Computed values

WV2SnO8 (space group Cmmm) was studied in r²SCAN+U, where its shortest W–O distance equals 1.90 angstrom, its shortest Sn–O distance equals 1.99 angstrom and its shortest V–O distance equals 2.00 angstrom.
wurtzite boron monoarsenide (space group P63mc) was studied in r2SCAN meta-GGA, where its shortest B–As distance equals 2.07 angstrom.
ScBaNaSi2O7 (space group P21/m) was studied in r2SCAN meta-GGA, where its shortest Si–O distance equals 1.61 angstrom, its shortest Sc–O distance equals 2.03 angstrom, its shortest Na–O distance equals 2.42 angstrom and its shortest Ba–O distance equals 2.83 angstrom.
divanadium pentoxide (space group C2/m) was studied in r2SCAN meta-GGA, where its shortest V–O distance equals 1.57 angstrom.